Formula & Case & Theory & Remark & Electronic energy of the singlet relative to the septet [eV] \\
\hline
gaseous Mo(iPrCp)⁻ & septet, anion of: (isopropylcyclopentadienyl)molybdenum & r²SCAN-D4//ωB97X-D3(BJ) & the singlet is spin-contaminated, so the true gap may differ much & 0.87 \\
gaseous MoCp⁻ & septet, anion of: (cyclopentadienyl)molybdenum & ωB97M-V//ωB97X-D3(BJ) & the singlet is spin-contaminated, so the true gap may differ much & 0.73 \\